| Compound | Symmetry | Method | Remark | Result | expt. |
|---|---|---|---|---|---|
| BaGeOF4 | Pbcm | r2SCAN | - | ∂Eg/∂p 66.8 meV/GPa; computed derivative of the band gap with respect to ln V -4.50 eV; computed dE_g^dir/d ln V -4.50 eV; bulk modulus under hydrostatic loading 67.3 GPa | - |
| C3H3CsN2O3S | P21/c | HSE06 | - | computed smallest direct gap 5.94 eV; computed E_gap with SO coupling 5.91 eV | - |
| ordered LaIn0.5Al0.5O3 | P21/c | r²SCAN shifted to the HSE06 gap | - | refractive index n for 589 nm light polarised almost normal to the a–b plane 2.04; refractive index for 589 nm light polarised parallel to the b-axis 2.05; 589 nm refractive index along an indicatrix axis inclined at 5° to a 2.07 | - |
| Fe3Pt2 | P4/mmm | r2SCAN | - | slope of ln(magnetic moment) vs. ln(volume) 0.39; bulk modulus under hydrostatic loading 208 GPa | - |
| Pt2Sb | C2/m | r2SCAN | - | ΔHf -0.27 eV atom⁻¹ | - |
| FeNp2N3 | Immm | r2SCAN | - | Fe-site μ_spin magnitude (incl. SOC) 2.16 μB; Np-site μ_spin magnitude (incl. SOC) 2.68 μB; N-site μ_spin magnitude (incl. SOC) 0.14 μB; net spin magnetic moment including spin–orbit interaction 4.00 μB per formula unit | - |
| PbTiO3 | C2/c | r2SCAN | - | modulus of rigidity (G) 29.6 GPa; Young's modulus 71.8 GPa; Poisson ratio 0.21; volumetric mass density 6.34 g/cc; bulk modulus under hydrostatic loading 36.0 GPa; universal anisotropy 1.9 | PbTiO3 (P4mm): Young's modulus = 81 GPa (298 K); PbTiO3 (macedonite, tetragonal perovskite, P4mm): density = 7.82 g/cm³; PbTiO3 (phase not stated): Poisson's ratio = 0.2 (approximate, ceramic with PbTiO3 main phase); PbTiO3 (tetragonal perovskite, P4mm): bulk modulus = 82.4 GPa (298 K, Birch-Murnaghan fit with K0' fixed at 4, high-pressure X-ray diffraction) |
| BaGa2GeSe6 | P1 | r²SCAN+rVV10 | - | electric field gradient Vzz at Ba 1.27 ×10²¹ V/m²; EFG asymmetry parameter η at the Ba site 0.78; magnitude of CQ(Ba) 7.23 MHz; highest ν_NQR(Ba) 3.97 MHz; electric field gradient Vzz at Ge 1.03 ×10²¹ V/m²; EFG asymmetry parameter η at the Ge site 0.54 | - |
| Ac2AlVO6 | C2/m | r²SCAN+U | - | V-site μ_spin magnitude (incl. SOC) 1.49 μB | - |
| AgZnRuF6 | P-31c | r2SCAN | - | volume 14.2 Å^3/atom | - |
| TcSbO2F8 | P21/c | r²SCAN+rVV10 | - | electron effective mass along c 33 m0 | - |
| Nd2ONCl | P3m1 | r2SCAN | 4f levels left out | energy above the hull (EAH) 0.0 meV/atom; volumetric mass density 5.92 g/cc | - |
| Sc2ZnAl9 | P4/mmm | r2SCAN | - | 3d-projected local density of states at the Fermi level per eV per scandium atom 0.62; 3d-projected local density of states at the Fermi level per eV per zinc atom 0.031; 3p-projected local density of states at the Fermi level per eV per aluminum atom 0.25 | - |
| Y3Rh8Pd | R3m | r2SCAN | - | 4d-projected local density of states at the Fermi level per eV per yttrium atom 0.23; 4d-projected local density of states at the Fermi level per eV per rhodium atom 1.05; 4d-projected local density of states at the Fermi level per eV per palladium atom 0.84 | - |
| AgInS2 | R3m | r2SCAN | - | modulus of rigidity (G) 17.8 GPa; Young's modulus 49.2 GPa; Poisson ratio 0.38; volumetric mass density 5.43 g/cc; bulk modulus under hydrostatic loading 68.8 GPa; universal anisotropy 2.1 | AgInS2 (chalcopyrite, I-42d): density = 4.97 g/cm³, bulk modulus = 54.1 GPa |
| ScMgRu4Ga2 | P4/mmm | r2SCAN | - | magnitude of CQ(Mg) 2.14 MHz; highest ν_NQR(Mg) 0.643 MHz; electric field gradient Vzz at Ru -2.05 ×10²¹ V/m²; EFG asymmetry parameter η at the Ru site 0.58; magnitude of CQ(Ru) 22.8 MHz; highest ν_NQR(Ru) 6.47 MHz | - |